When TlCuAsSe$_{3}$ (space group P2$_{1}$/m) is calculated with r²SCAN+rVV10, the plasma frequency is 2.06 eV, the rms Fermi velocity is 3.26 ×10⁵ m/s, the resistivity times mean free path is 39.0 ×10⁻¹⁶ Ω m², the lowest plasma frequency is 1.02 eV, the highest plasma frequency is 2.56 eV and the resistivity times mean free path along best axis is 25.9 ×10⁻¹⁶ Ω m². We ran r²SCAN on CaY3Ru (space group P21/m) and found that its plasma frequency is 1.92 eV, its rms Fermi velocity is 2.01 ×10⁵ m/s, its resistivity times mean free path is 29.4 ×10⁻¹⁶ Ω m², its lowest plasma frequency is 1.67 eV, its highest plasma frequency is 2.28 eV and its resistivity times mean free path along best axis is 22.1 ×10⁻¹⁶ Ω m². When La$_{5}$Al$_{2}$Sn$_{5}$ (space group C2/m) is calculated with r²SCAN, the plasma frequency is 2.23 eV, the rms Fermi velocity is 3.59 ×10⁵ m/s, the resistivity times mean free path is 38.0 ×10⁻¹⁶ Ω m², the lowest plasma frequency is 2.06 eV, the highest plasma frequency is 2.43 eV and the resistivity times mean free path along best axis is 31.9 ×10⁻¹⁶ Ω m². We ran r²SCAN on Ba2Sr3Zn2 (space group Cmmm) and found that its plasma frequency is 2.89 eV, its rms Fermi velocity is 3.64 ×10⁵ m/s, its resistivity times mean free path is 23.1 ×10⁻¹⁶ Ω m², its lowest plasma frequency is 2.07 eV, its highest plasma frequency is 3.30 eV and its resistivity times mean free path along best axis is 18.8 ×10⁻¹⁶ Ω m².